Calculated properties

orthorhombic ZrPbO3, Cu_i defect | BEEF-vdW (remark: may include the filling of a band) | binding energy of a single interstitial Cu atom: -3.18 eV